{"formula": "MgHgBr4", "sg": "R-3m", "xc": "r²SCAN+rVV10", "theoretical minimum direct band gap with spin-orbit coupling [eV]": 2.45}
{"formula": "TlNO2", "sg": "P3121", "xc": "DFT-r2SCAN", "theoretical minimum direct band gap with spin-orbit coupling [eV]": 1.82}
{"formula": "Sr2Cu2HfSe5", "sg": "C2/m", "xc": "DFT-r2SCAN", "theoretical minimum direct band gap with spin-orbit coupling [eV]": 0.47}
{"formula": "Ba1 Bi1 F1 O2", "sg": "No. 11", "xc": "DFT-r2SCAN", "theoretical minimum direct band gap with spin-orbit coupling [eV]": 3.55}
{"formula": "Ni1 Rb2 Sb2", "sg": "No. 63", "xc": "r²SCAN+rVV10", "theoretical minimum direct band gap with spin-orbit coupling [eV]": 0.38}
{"formula": "La1 O6 Pd1 Sb1", "sg": "No. 163", "xc": "DFT-r2SCAN", "theoretical minimum direct band gap with spin-orbit coupling [eV]": 2.26}
{"formula": "O3 Pt1 Se1", "sg": "No. 12", "xc": "r²SCAN+rVV10", "theoretical minimum direct band gap with spin-orbit coupling [eV]": 0.86}
{"formula": "Na1 O5 Te1 V1", "sg": "No. 14", "xc": "DFT-r2SCAN", "theoretical minimum direct band gap with spin-orbit coupling [eV]": 3.31}
{"formula": "Ir1 Mg1 Sc1 Sn1", "sg": "No. 216", "xc": "DFT-r2SCAN", "theoretical minimum direct band gap with spin-orbit coupling [eV]": 1.12}
{"formula": "Bi2 F4 S1", "sg": "No. 136", "xc": "DFT-r2SCAN", "theoretical minimum direct band gap with spin-orbit coupling [eV]": 1.16}
{"formula": "Na2W2O7", "sg": "Cmce", "xc": "DFT-r2SCAN", "theoretical minimum direct band gap with spin-orbit coupling [eV]": 4.17}
{"formula": "K2SnBr6", "sg": "P21/c", "xc": "r²SCAN+rVV10", "theoretical minimum direct band gap with spin-orbit coupling [eV]": 2.07}
{"formula": "Ca1 K2 O4 Th1", "sg": "No. 10", "xc": "DFT-r2SCAN", "theoretical minimum direct band gap with spin-orbit coupling [eV]": 4.06}
{"formula": "ordered RaZr0.5Ti0.5O3", "sg": "No. 225", "xc": "DFT-r2SCAN", "theoretical minimum direct band gap with spin-orbit coupling [eV]": 2.68}
{"formula": "Au1 K2 S4 Ta1", "sg": "No. 70", "xc": "r²SCAN+rVV10", "theoretical minimum direct band gap with spin-orbit coupling [eV]": 2.42}
{"formula": "Na2TlAlF6", "sg": "R3", "xc": "DFT-r2SCAN", "theoretical minimum direct band gap with spin-orbit coupling [eV]": 5.17}
{"formula": "S5 Sn1 Sr2 Zn1", "sg": "No. 36", "xc": "DFT-r2SCAN", "theoretical minimum direct band gap with spin-orbit coupling [eV]": 0.96}
{"formula": "Cl8 K1 Pb2 Sc1", "sg": "No. 10", "xc": "r²SCAN+rVV10", "theoretical minimum direct band gap with spin-orbit coupling [eV]": 3.11}
{"formula": "K2BiAuCl6", "sg": "P1", "xc": "r²SCAN+rVV10", "theoretical minimum direct band gap with spin-orbit coupling [eV]": 2.91}
{"formula": "KHI", "sg": "R3m", "xc": "r²SCAN+rVV10", "theoretical minimum direct band gap with spin-orbit coupling [eV]": 4.67}
{"formula": "C12H20Cl2PtS2", "sg": "P21/c", "xc": "r²SCAN+rVV10", "theoretical minimum direct band gap with spin-orbit coupling [eV]": 2.85}
{"formula": "Ag3 S4 Sb1", "sg": "No. 121", "xc": "DFT-r2SCAN", "theoretical minimum direct band gap with spin-orbit coupling [eV]": 0.46}
{"formula": "Ac1 Cs2 I6 Na1", "sg": "No. 225", "xc": "r²SCAN+rVV10", "theoretical minimum direct band gap with spin-orbit coupling [eV]": 3.90}
{"formula": "O8 Rb1 Re2 Tl1", "sg": "No. 164", "xc": "r²SCAN+rVV10", "theoretical minimum direct band gap with spin-orbit coupling [eV]": 3.97}
{"formula": "Ru1 Sb1 Te1", "sg": "No. 4", "measured": "Ru1 Sb1 Te1 (P21/c): band gap 0.5 eV (thermal gap, from data above 500 K, resistivity vs temperature)", "xc": "DFT-r2SCAN", "theoretical minimum direct band gap with spin-orbit coupling [eV]": 1.00}
{"formula": "Hg2 O6 Pb1 Te1", "sg": "No. 148", "xc": "DFT-r2SCAN", "theoretical minimum direct band gap with spin-orbit coupling [eV]": 2.04}
{"formula": "Fe1 Sn1 W1", "sg": "No. 216", "xc": "DFT-r2SCAN", "theoretical minimum direct band gap with spin-orbit coupling [eV]": 1.08}
{"formula": "I1 K4 P1", "sg": "No. 62", "xc": "r²SCAN+rVV10", "theoretical minimum direct band gap with spin-orbit coupling [eV]": 0.57}
{"formula": "Bi7 Cs3 Se12", "sg": "No. 8", "xc": "r²SCAN+rVV10", "theoretical minimum direct band gap with spin-orbit coupling [eV]": 0.37}
{"formula": "Br6 Cd1 Cs2 Pb1", "sg": "No. 225", "xc": "r²SCAN+rVV10", "theoretical minimum direct band gap with spin-orbit coupling [eV]": 2.83}
{"formula": "ordered Na0.5Li0.5AcTe2", "sg": "No. 10", "xc": "r²SCAN+rVV10", "theoretical minimum direct band gap with spin-orbit coupling [eV]": 1.58}
{"formula": "La2PdTe3", "sg": "Pnma", "xc": "r²SCAN+rVV10", "theoretical minimum direct band gap with spin-orbit coupling [eV]": 0.42}